- Mo(acac)2 → Mo(CH3C(O)CHC(CH2)O)(acac) + H (all species adsorbed on Mo(321)), acac: acetylacetonate: rev-vdW-DF2 (remark: this method puts whole depositions too far uphill) reaction energy relative to isolated adsorbed species, without coadsorbate interactions -0.81 eV
- zinc-blende indium(III) arsenide (F-43m, No. 216), fluorine interstitial (F_i), net charge -1 per defect, number density 1 x 10^20/cm^3, scattering by free charge carriers excluded: PBEsol (partly with r2SCAN force constants) + T-matrix and Boltzmann transport (remark: the same calculation in r2SCAN missed its lab check on dopants that give free carriers; the defect's scattering is probably a little low; the host's gap nearly or wholly closes in this functional) average rate of phonon scattering by defects at 0.5 THz from bond-stiffness changes alone 0.092 ns⁻¹, average rate of phonon scattering by defects at 1 THz from bond-stiffness changes alone 3.9 ns⁻¹, average rate of phonon scattering by defects at 1.5 THz from bond-stiffness changes alone 40 ns⁻¹, average rate of phonon scattering by defects at 2 THz from bond-stiffness changes alone 23 ns⁻¹
- amorphous In-Ga-Zn oxide (In:Ga:Zn = 1:3:6), Zn atom (neighbours O at 1.94, 1.96, 1.97 and 2.13 Å; nearest metal Ga at 2.79 Å; 2.54 Å from the defect) at interstitial H (charge +1; as a hydroxyl; nearest metals Zn at 2.5 Å, Zn at 2.5 Å, Zn at 2.5 Å, In at 2.6 Å and Zn at 3.1 Å): HSE06 ΔSCF on r2SCAN geometries (remark: not checked against measurements; a learned potential made the glass; without the cell's charged background, about 0.2 eV higher per unit of positive charge) Zn 2p binding energy relative to the average for zinc in the defect-free film 0.18 eV
- O-site F in amorphous In-Zn mixed oxide ([In]:[Zn] = 5:1): r²SCAN (remark: a learned potential made the glass; not checked against measurements; the sites that gave a value needn't be typical) RMS deviation of the O vacancy filling reaction energy from its site average (source ½F2, q = +2 unfilled and +1 filled, electron chemical potential at the CBM) 0.50 eV, RMS deviation of the O vacancy filling reaction energy from its site average (source ½F2, q = 0 unfilled and +1 filled, electron chemical potential at the CBM) 0.70 eV
- initially bare GaN(10-10) with 4.1 N per nm² removed and 3 Cl put in place of each, reaction N(surface) + 3/2 Cl2(g) → 3 Cl(surface) + 1/2 N2(g), 0.99 nm² supercell: rev-vdW-DF2//r2SCAN+rVV10 (remark: not checked against measurements; a rebuilt layer, which a real surface needn't reach) mean reaction energy between zero coverage and this coverage -5.09 eV
- amorphous In-Ga-Zn-O (In:Ga:Zn = 1:1:4), O atom (bonded to 1 In, 2 Ga and 1 Zn at 1.89 to 2.17 Å), pristine structure from quench run 3: LAK on r2SCAN geometries (remark: such values missed their lab check; a learned potential made the glass) nuclear quadrupole coupling constant C_Q of ¹⁷O 1.20 MHz
- gaseous GeMe3(vinyl), name: trimethyl(vinyl)germane: ωB97M-V without VV10//ωB97X-D3(BJ) (remark: not checked against measurements) static electronic polarizability (α_xx + α_yy + α_zz)/3 14.1 Å^3
- MgCuSn (F-43m), averaged over orientations, single crystal with fully diffuse surfaces: r2SCAN + a Boltzmann size-effect model (remark: not checked against measurements; its bulk resistivity comes from a calculation that missed its lab check) ρ(295 K) of a square wire, w = h = 5 nm 26.4 μΩ cm, ρ(295 K) of a square wire, w = h = 10 nm 16.1 μΩ cm, ρ(295 K) of a square wire, w = h = 20 nm 10.8 μΩ cm, ρ(295 K) of a square wire, w = h = 50 nm 7.67 μΩ cm
- 3C-carborundum (F-43m, No. 216), oxygen dopant on a carbon site (OC), 3C polytype, charge +1, spin 1/2, about Td symmetry, nucleus: C with 4 Si at 1.88 to 1.89 Å, 4.66 Å from the atom with the most spin, mean of 12 alike: HSE (remark: the cell is far too small for this state) smallest-magnitude principal value of the ¹³C hyperfine tensor 19.1 MHz, A(¹³C) principal value (second largest in magnitude) 19.1 MHz, A(¹³C) principal value (largest in magnitude) 19.2 MHz, core-polarization contribution to the ¹³C isotropic hyperfine coupling constant 0.54 MHz
- N adsorbed on clean RuAl(110), coverage 1.0 nm⁻², removal of one surface atom as Ru(g), 1.00 nm² supercell: r2SCAN+rVV10 (remark: not checked against measurements; an upper bound; r2SCAN+rVV10's magnetism here may be an artefact) E_removal (easiest site found, any ligands from the surface) 8.21 eV
- CH2CHCH* + O* → CHCHCH* + OH* step on the (0001) surface of Co: harmonic transition-state theory on r2SCAN+rVV10//rev-vdW-DF2 (remark: the same calculation in rev-vdW-DF2 missed its lab check on barriers) base-10 logarithm of the per-site forward rate constant in s⁻¹ at 200 °C and unit coverages 2.4, base-10 logarithm of the per-site forward rate constant in s⁻¹ at 300 °C and unit coverages 4.3, base-10 logarithm of the per-site forward rate constant in s⁻¹ at 400 °C and unit coverages 5.6, log10 of the reverse rate constant in s⁻¹ at 300 °C, per site at unit coverages 5.3
- wurtzite zinc(II) oxide, vacancy on the zinc sublattice (VZn), spin magnetic moments of 3 and 2 μB in charge states +1 and 0, respectively: DD-r2SCAN + one-dimensional multiphonon theory with HSE06 coupling (remark: the carrier changes its orbital on the way; from an extrapolated curve; depends on where the coupling is taken; such values missed their lab check badly, and real capture can be far faster) direct multiphonon hole capture cross-section at 300 K, charge state 0 9.3e-15 cm²
- ZrO2 (Pca21), C on O's site, on the 4a site with 3 Zr + 1 O neighbours at a mean 2.23 Å: G₀W₀@r2SCAN + r2SCAN relaxation energies (remark: a charge may not be stable; the host's gap may be too narrow; not converged with the cell's size; not checked against measurements) (2+/3+) charge transition level above the VBM 2.76 eV, (1+/2+) charge transition level above the VBM 3.17 eV
- copper (Cu) (Fm-3m, No. 225), interstitial-substitutional B-S pair (S on the Cu site), 108 atoms in the defect-free supercell: RPBE on rescaled r2SCAN geometries (remark: not checked against measurements; the lone B has another site of nearly the same energy) binding energy (most stable structure identified, positive for attraction and negative for repulsion) 0.458 eV
- Al(Me-amd)(CH3)2 adsorbed on Ru(0001), Me-amd: N,N'-dimethylacetamidinate: detailed balance with unit sticking on r2SCAN+rVV10//rev-vdW-DF2 (remark: the same calculation in rev-vdW-DF2 missed its lab check on binding energies; a bond is so stretched that an adsorbate may be little more than its pieces; some starts fell apart, so it may be short-lived) log10 of the desorption rate constant in s⁻¹ at 200 °C -11.8, log10 of the desorption rate constant in s⁻¹ at 300 °C -5.9, log10 of the desorption rate constant in s⁻¹ at 400 °C -1.8
- reaction NH2OH + Ge(OH)3(OSiH3) → Ge(OH)3(ONH2) + SiH3(OH) in aqueous solution, pure water as a continuum only, non-dissociated solutes at 1 mol/L: DLPNO-CCSD(T)/CBS//B3LYP-D4 plus ωB97M-V/SMD solvation (remark: checked against only a few measurements) Δ_rG(25 °C) 14.0 kJ/mol
- single Cr atom on a pristine 2D GaS sheet, one monolayer thick and freestanding: RPBE on r2SCAN+rVV10 geometries (remark: the same calculation in r2SCAN+rVV10 missed its lab check) E_sheet + E_free atom − E_sheet+atom at the most stable site 0.65 eV, energy at the penetration transition state, referenced to the free atom 0.58 eV
- the gas-phase abstraction Ir(MeCp)(cod) + OH → Ir(cyclo[C(CH2)CHCHCHCH])(cod) + H2O, cod: 1,5-cyclooctadiene: ωB97M-V//ωB97X-D3(BJ) Eckart transmission coefficient for the highest-energy transition state at 100 °C 1, Eckart transmission coefficient for the highest-energy transition state at 200 °C 1, Eckart transmission coefficient for the highest-energy transition state at 300 °C 1, Eckart transmission coefficient for the highest-energy transition state at 400 °C 1
- CpIr(CO)2/purge/N2H4/purge sequence for thermal Ir ALD on Ir(211), doses: 10 Pa for 2 s then 100 Pa for 10 s, with 5 s purges: a mean-field microkinetic model on RPBE//rev-vdW-DF2 (worse than guessing on published processes) (remark: this model missed its lab check; every site acts as a step edge in the model; the precursor already loosens a ligand as it lands; the model has no sink for the precursor's carbon, so any that stays limits growth; no growth of Ir, with solid C favoured; that may be false, as this functional puts deposition too far uphill) net Ir deposition per ALD cycle at 100 °C 0.088 atoms/nm²
- gas-phase oxidative-addition reaction [Ir(acac)(CO)] + CH3CH2I → [Ir(C2H5)(acac)I(CO)], acac: acetylacetonate: r2SCAN-D4//ωB97X-D3(BJ) (remark: the same calculation in ωB97M-V missed its lab check on activation energies; backside and radical paths weren't searched) H(TS) − H(separated reactants) at 298 K on the singlet (S = 0) surface -70.1 kJ/mol
- α-magnesium metal: r2SCAN + Boltzmann transport with electron-phonon scattering ρ_ph along the a axis at 295 K 4.30 μΩ cm, c-axis phonon-limited resistivity at 295 K 3.63 μΩ cm, phonon-limited resistivity 3/Tr(σ) at 295 K 4.05 μΩ cm, carrier mean free path of the electrons at 295 K, as the ρλ product over the electron-phonon resistivity 25.8 nm
- amorphous SiO2 with 4.1 OH per nm², surface Si atom (bonded to 3 O, and to O of the adsorbate; 1.3 Å below the adsorbate-free surface's top heavy atom) beside reacted butanal (inserted into a surface Si-O bond), coverage 0.69 per nm²: r2SCAN ΔSCF on r2SCAN+rVV10 geometries (remark: its lab check passed, but had no case like this; one small patch, and a learned potential made the glass; the surface is metastable, as it has a lower form; other products may be lower) Si 2p3/2 core-level binding energy (CLBE, from the surface's pre-adsorption vacuum level, aligned to one measured peak) 108.96 eV, silicon 2p3/2 core-electron binding energy shift (ΔCEBE) from the same level in the substrate 0.10 eV, initial-state term of ΔE_B(Si 2p3/2) relative to the substrate line -0.06 eV, final-state term of ΔE_B(Si 2p3/2) relative to the substrate peak 0.16 eV
- H at an interstitial site in low-density amorphous InGaZnO4, ρ = 4.75 g cm⁻³, -1 charge state, Ga–OH–In hydroxyl, d(Ga–O) = 1.85 Å, d(In–O) = 2.22 Å, d(H···O) = 1.9 Å to the next O: r²SCAN (remark: a learned potential made the glass; this method's wavenumbers just missed their lab check) harmonic wavenumber of the O–H stretching mode 3394 cm⁻¹, length of the O–H bond 0.983 angstrom, Bader charge of H 0.61 e
- rock salt GaN with Sc on 33.3% of the cation sites, stress-free, one quasi-random Ga32Sc16N48 cell: r²SCAN (remark: the same calculation in r2SCAN+rVV10 missed its lab check) relative energy (wurtzite phase = 0) 409.2 meV per formula unit